DFT results

| formula | system | functional | lowest unoccupied orbital energy of the slab on the vacuum scale after the step, once any gaseous product has left [eV] |
|---|---|---|---|
| (101)-oriented alpha-cristobalite SiO₂ with a silanol number of 4.9 OH/nm2 (all single silanols) | reaction O-ZrI3* + H2O → O-ZrI2(OH)* + HI (co-reactant's ligand exchange; following O-H* + ZrI4 → O-ZrI3* + HI; the grafted Zr is bonded to one O and one OH of the surface), 1.63 nm² cell | HSE06-D3(BJ)//r2SCAN+rVV10 | -3.18 |